According to harmonic transition-state theory on RPBE//rev-vdW-DF2, Ru(CH3)(CO)2(ads) → Ru(CO)2(ads) + CH3(ads) on Ru(0001) (remark: a ligand is bound by another atom than usual) has a log10 of the forward rate constant in s⁻¹ (200 °C) of 5.7, a log10 of the forward rate constant in s⁻¹ (300 °C) of 6.7, a log10 of the forward rate constant in s⁻¹ (400 °C) of 7.5 and a log10 of the backward rate constant in s⁻¹ (300 °C, per site at unit coverages) of 6.4. At the harmonic transition-state theory on rev-vdW-DF2 level, the formation of CCHCHCC* and H* from CCHCHCHC* on the Al/Ir-terminated IrAl(110) slab with Al preadsorbed at an areal density of 15.6 nm⁻² (1.02 nm² surface supercell) (remark: this method missed its lab check on clean surfaces' barriers; the surface itself rearranges) shows a log10 of the forward rate constant in s⁻¹ (200 °C) of -6.0, a log10 of the forward rate constant in s⁻¹ (300 °C) of -2.7, a log10 of the forward rate constant in s⁻¹ (400 °C) of -0.3 and a log10 of the backward rate constant in s⁻¹ (300 °C, per site at unit coverages) of 2.8. At the harmonic transition-state theory on optB88-vdW//rev-vdW-DF2 level, the surface reaction CHCHO(ads) + O(ads) → CHCO(ads) + OH(ads) on Ir(100) (remark: the same calculation in rev-vdW-DF2 missed its lab check on barriers; a much lower path may exist) shows a log10 of the forward rate constant in s⁻¹ (200 °C, per site at unit coverages) of 0.0, a log10 of the forward rate constant in s⁻¹ (300 °C, per site at unit coverages) of 2.5, a log10 of the forward rate constant in s⁻¹ (400 °C, per site at unit coverages) of 4.2 and a log10 of the backward rate constant in s⁻¹ (300 °C, per site at unit coverages) of -0.3. According to harmonic transition-state theory on optB88-vdW//rev-vdW-DF2, the reaction Ti(N(CH3)2)2Cl* → Ti(N(CH3)2)2* + Cl* on Si/Ti-terminated Ti5Si3(0001) (remark: the same calculation in rev-vdW-DF2 missed its lab check on barriers; the program warned about an electronic state) has a log10 of the forward rate constant in s⁻¹ (200 °C) of 7.6, a log10 of the forward rate constant in s⁻¹ (300 °C) of 8.5, a log10 of the forward rate constant in s⁻¹ (400 °C) of 9.2 and a log10 of the backward rate constant in s⁻¹ (300 °C, per site at unit coverages) of 5.5. According to harmonic transition-state theory on RPBE//rev-vdW-DF2, bond cleavage in Mo(NH3)(PF3)4* yielding Mo(NH2)(PF3)4* and H* on the Mo/N-terminated (001) facet of β-phase Mo2N has a log10 of the forward rate constant in s⁻¹ (200 °C) of 3.0, a log10 of the forward rate constant in s⁻¹ (300 °C) of 4.6, a log10 of the forward rate constant in s⁻¹ (400 °C) of 5.8 and a log10 of the backward rate constant in s⁻¹ (300 °C, per site at unit coverages) of -4.5. At the harmonic transition-state theory on optB88-vdW//rev-vdW-DF2 level, the reaction Ti(CH3)Cl2* → TiCl2* + CH3* on N/Ti-terminated TiN(100) (remark: the same calculation in rev-vdW-DF2 missed its lab check on barriers) shows a log10 of the forward rate constant in s⁻¹ (200 °C) of 0.1, a log10 of the forward rate constant in s⁻¹ (300 °C) of 2.2, a log10 of the forward rate constant in s⁻¹ (400 °C) of 3.8 and a log10 of the backward rate constant in s⁻¹ (300 °C, per site at unit coverages) of 6.8. According to harmonic transition-state theory on rev-vdW-DF2, the bond-breaking step MoF5* → MoF4* + F* on aluminum-precovered molybdenum (110), 14.3 Al nm⁻² (1.12 nm² surface supercell) (remark: this method missed its lab check on clean surfaces' barriers; an adsorbed state may be short-lived; it may split as it lands; may be too fast, as any rise to the separated fragments isn't counted) has a log10 of the forward rate constant in s⁻¹ (200 °C) of 12.5, a log10 of the forward rate constant in s⁻¹ (300 °C) of 12.5 and a log10 of the forward rate constant in s⁻¹ (400 °C) of 12.5. At the harmonic transition-state theory on RPBE//rev-vdW-DF2 level, the decomposition of chemisorbed or physisorbed Hf(NH3)F3 to surface-bound Hf(NH3)F2 and F on Hf/N-terminated HfN(100) shows a log10 of the forward rate constant in s⁻¹ (200 °C) of 4.0, a log10 of the forward rate constant in s⁻¹ (300 °C) of 5.4, a log10 of the forward rate constant in s⁻¹ (400 °C) of 6.4 and a log10 of the backward rate constant in s⁻¹ (300 °C, per site at unit coverages) of 3.4. According to harmonic transition-state theory on optB88-vdW//rev-vdW-DF2, Si3H8* dissociation to SiH3SiH2SiH2* + H* on the (111) face of Si-terminated CoSi2 carrying 0.7 diisopropyl-diazabutadiene per nm² (1.49 nm² cell, iPr-dad: 1,4-diisopropyl-1,4-diazabutadiene) (remark: the same calculation in rev-vdW-DF2 missed its lab check on clean surfaces' barriers) has a log10 of the forward rate constant in s⁻¹ (200 °C) of 6.7, a log10 of the forward rate constant in s⁻¹ (300 °C) of 7.8, a log10 of the forward rate constant in s⁻¹ (400 °C) of 8.5 and a log10 of the reaction probability per collision from the gas (300 °C, if the layer doesn't block it) of -1.9. According to harmonic transition-state theory on optB88-vdW//rev-vdW-DF2, RhCl(PF3)2* + Al(CH3)2* → Al(CH3)2Cl* + Rh(PF3)2* on Rh(100) (remark: the same calculation in rev-vdW-DF2 missed its lab check on barriers; a bond is so stretched that an adsorbate may be little more than its pieces) has a log10 of the forward rate constant in s⁻¹ (200 °C, per site at unit coverages) of 9.9, a log10 of the forward rate constant in s⁻¹ (300 °C, per site at unit coverages) of 10.3 and a log10 of the forward rate constant in s⁻¹ (400 °C, per site at unit coverages) of 10.5. At the harmonic transition-state theory on optB88-vdW//rev-vdW-DF2 level, the decomposition of chemisorbed or physisorbed RuF2 to surface-bound RuF and F on Al/Ru-terminated RuAl(110) (remark: the same calculation in rev-vdW-DF2 missed its lab check on barriers) shows a log10 of the forward rate constant in s⁻¹ (200 °C) of 7.1, a log10 of the forward rate constant in s⁻¹ (300 °C) of 8.3, a log10 of the forward rate constant in s⁻¹ (400 °C) of 9.1 and a log10 of the backward rate constant in s⁻¹ (300 °C, per site at unit coverages) of 6.0. At the harmonic transition-state theory on rev-vdW-DF2 level, the reaction TiF4* + Si* → TiF3* + SiF* on Si/Ti-terminated C54-TiSi2(131) (axes a < b < c) (remark: this method missed its lab check on barriers) shows a log10 of the forward rate constant in s⁻¹ (200 °C, per site at unit coverages) of 2.8, a log10 of the forward rate constant in s⁻¹ (300 °C, per site at unit coverages) of 4.6, a log10 of the forward rate constant in s⁻¹ (400 °C, per site at unit coverages) of 5.8 and a log10 of the backward rate constant in s⁻¹ (300 °C, per site at unit coverages) of 4.7.